At the HSE06 on r2SCAN geometries level, a Ga atom (neighbours O at 1.82, 1.84, 1.92 and 2.04 Å; nearest metal Ga at 2.83 Å; 1.94 Å from the defect) at an O vacancy (charge +1; the missing O was bonded to 2 Ga; nearest metals Ga at 1.8 Å, Ga at 1.9 Å, Ga at 2.6 Å, Ga at 3.6 Å and Ga at 3.6 Å) in amorphous Ga2O3 (remark: a learned potential made the glass; the structure isn't a minimum in HSE06; this form is never the stable one in HSE06) shows a net s spin on the atom (in its PAW sphere) of 0.014 electrons, a net p spin on the atom (in its PAW sphere) of 0.034 electrons and a net d spin on the atom (in its PAW sphere) of 0.011 electrons.

According to RPBE-D3//r2SCAN+rVV10, AlCl3 adsorbed on amorphous SiO2 with 4.1 OH per nm² (coverage 0.69 per nm², intact) (remark: the same calculation in r2SCAN+rVV10 missed its lab check; one small patch, and a learned potential made the glass; the surface is metastable, as it has a lower form) has an adsorption energy (against half a free Al2Cl6 molecule) of -0.96 eV.

At the r2SCAN on r2SCAN+rVV10 geometries level, a substrate-free ZrO$_{2}$ film 6 cation layers thick, cut parallel to the (110) plane of the tetragonal P42/nmc crystal (4 adsorbed H$_{2}$O per face per 26 Å² surface unit cell, indices based on a 3.6 × 3.6 × 5.2 Å unit cell) (remark: not checked against measurements) shows an energy relative to the bulk monoclinic (P21/c) phase and free H2O at 0 K of -206.9 meV per cation and an energy of the crystal that it was cut from relative to the bulk monoclinic (P21/c) phase of 79.8 meV per cation.

According to transition-state theory on PBEsol with r2SCAN+rVV10's prefactor, Ir adatom (single) on Ir(111), top layer Ir_3Zn in composition (remark: not checked against measurements; the added element's arrangement is assumed; the prefactor is assumed, and may be tenfold off) has a rate per path of exchange with a surface atom (25 °C) of 6.5e-09 s⁻¹, a rate per path of exchange with a surface atom (100 °C) of 8.7e-05 s⁻¹, a rate per path of exchange with a surface atom (250 °C) of 4.4 s⁻¹ and a rate per path of exchange with a surface atom (400 °C) of 1800 s⁻¹.